Crystal & Symmetry & Functional & Result \\
\hline
TiFe$_2$Ir & F-43m, #216 & DFT (r2SCAN) & electron occupation of the 3d subshell per titanium atom 2.9; titanium 3d band centre (filled states only, Fermi level at zero) -2.63 eV; electron occupation of the 3d subshell per iron atom 6.7; iron 3d band centre (filled states only, Fermi level at zero) -2.69 eV; electron occupation of the 5d subshell per iridium atom 8.0; iridium 5d band centre (filled states only, Fermi level at zero) -3.67 eV \\
Cr$_2$TiTe$_4$ & Cm, #8 & DFT (r2SCAN) & electron occupation of the 5p subshell per tellurium atom 4.5; tellurium 5p band centre (filled states only, Fermi level at zero) -3.29 eV \\
Fe$_3$Sn$_2$Ge & P6/mmm, #191 & DFT (r2SCAN) & electron occupation of the 3d subshell per iron atom 6.8; iron 3d band centre (filled states only, Fermi level at zero) -2.87 eV; electron occupation of the 5s subshell per tin atom 1.4; tin 5s band centre (filled states only, Fermi level at zero) -8.23 eV; electron occupation of the 5p subshell per tin atom 2.8; tin 5p band centre (filled states only, Fermi level at zero) -4.01 eV \\
Cs$_2$Cu$_3$SnF$_{12}$ & R-3m, #166 & r2SCAN+U & electron occupation of the 5p subshell per cesium atom 6.0; occupied Cs 5p band centre relative to the VBM -5.69 eV; electron occupation of the 3d subshell per copper atom 9.1; occupied Cu 3d band centre relative to the VBM -2.44 eV; electron occupation of the 5s subshell per tin atom 0.5; occupied Sn 5s band centre relative to the VBM -6.79 eV \\
Pt12CuIn3 & P4/mmm & DFT (r2SCAN) & electron occupation of the 5d subshell per platinum atom 9.0; platinum 5d band centre (filled states only, Fermi level at zero) -3.21 eV; electron occupation of the 3d subshell per copper atom 9.7; copper 3d band centre (filled states only, Fermi level at zero) -2.21 eV; electron occupation of the 5s subshell per indium atom 1.1; indium 5s band centre (filled states only, Fermi level at zero) -6.61 eV \\
Sr$_2$Pd$_5$Au$_{12}$ & R-3m, #166 & DFT (r2SCAN) & electron occupation of the 4d subshell per palladium atom 9.5; palladium 4d band centre (filled states only, Fermi level at zero) -2.22 eV; electron occupation of the 5d subshell per gold atom 9.8; gold 5d band centre (filled states only, Fermi level at zero) -4.27 eV \\
LiSAF & P-31c, #163 & DFT (r2SCAN) & electron occupation of the 3p subshell per aluminum atom 0.5; occupied Al 3p band centre relative to the VBM -2.60 eV; electron occupation of the 2p subshell per fluorine atom 5.7; occupied F 2p band centre relative to the VBM -1.27 eV \\
tricopper silicide & Pmm2, #25 & DFT (r2SCAN) & electron occupation of the 3d subshell per copper atom 9.7; copper 3d band centre (filled states only, Fermi level at zero) -3.66 eV; electron occupation of the 3p subshell per silicon atom 3.3; silicon 3p band centre (filled states only, Fermi level at zero) -5.04 eV \\
CuNbO$_3$ & P-1, #2 & DFT (r2SCAN) & electron occupation of the 3d subshell per copper atom 9.6; occupied Cu 3d band centre relative to the VBM -1.03 eV; electron occupation of the 4d subshell per niobium atom 2.6; occupied Nb 4d band centre relative to the VBM -5.63 eV; electron occupation of the 2p subshell per oxygen atom 4.9; occupied O 2p band centre relative to the VBM -4.81 eV \\
La$_3$Pd$_3$In$_2$Sn & Amm2, #38 & DFT (r2SCAN) & electron occupation of the 5d subshell per lanthanum atom 2.1; lanthanum 5d band centre (filled states only, Fermi level at zero) -2.16 eV; electron occupation of the 4f subshell per lanthanum atom 0.2; lanthanum 4f band centre (filled states only, Fermi level at zero) -1.67 eV; electron occupation of the 4d subshell per palladium atom 9.2; palladium 4d band centre (filled states only, Fermi level at zero) -3.23 eV \\
BaAg$_3$Ga & Imma, #74 & DFT (r2SCAN) & electron occupation of the 5p subshell per barium atom 6.0; barium 5p band centre (filled states only, Fermi level at zero) -14.28 eV; electron occupation of the 4d subshell per silver atom 9.8; silver 4d band centre (filled states only, Fermi level at zero) -5.02 eV; electron occupation of the 4s subshell per gallium atom 1.4; gallium 4s band centre (filled states only, Fermi level at zero) -6.68 eV \\
Cs3KCr2Br9 & P-3m1 & r2SCAN+U+rVV10 & electron occupation of the 4p subshell per bromine atom 5.6; occupied Br 4p band centre relative to the VBM -2.73 eV \\